Simulation summary

HSE06, on the structure from r²SCAN+rVV10, of the electrons alone, at long wavelengths run on antifluorite K2O [Fm-3m] finished: birefringence at the HSE06 level = 0.000, HSE06 refractive index = 1.649
HSE06 with independent particles, at 248 nm run on GaSiO3 [P-31m], wavelength: 248 finished: sub-direct-gap refractive index at 248 nm calculated with the HSE06 hybrid functional = 1.93, optical birefringence at λ = 248 nm calculated from HSE06 bands (provided ħω is below the direct bandgap) = 0.096
HSE06 run on beta-manganese pyrovanadate (remark: with a line 95% as strong at 798 cm⁻¹) finished: strongest IR-active phonon frequency from the HSE06 hybrid functional = 680 cm-1
r²SCAN+U run on NH4Cu(HSeO3)2Cl [Pnma] finished: density = 3.14 g cm⁻³, energy above the lowest-energy combination of other phases = 45 meV atom⁻¹
r2SCAN run on SrNi4O8 [R-3m] finished: density = 4.52 g cm⁻³, energy above the lowest-energy combination of other phases = -12 meV atom⁻¹, cohesive energy E_c = 4.70 eV per atom
HSE06 run on Sr2CdWO6 [P21/c] finished: net magnetic moment μ = 0.00 μB/atom
Boltzmann equation in r²SCAN run on Sc3GaO6 [R-3] finished: Wigner coherence term as a fraction of the total lattice thermal conductivity at 300 K (r2SCAN, Boltzmann transport) = 6.36 %, max-to-min anisotropy ratio of the phonon thermal conductivity at 300 K from r²SCAN BTE calculations = 1.09, lattice thermal conductivity along the least conductive direction at 300 K (BTE, r2SCAN) = 12.03 W m⁻¹ K⁻¹, mean phonon Γ/ω at 300 K (r2SCAN BTE) = 1.53 %, isotropic average of the lattice thermal conductivity at 300 K at the r2SCAN level = 12.73 W m⁻¹ K⁻¹
HSE06 run on apatite-type strontium fluorovanadate finished: calculated direct band gap = 5.68 eV, calculated band gap with SOC = 5.66 eV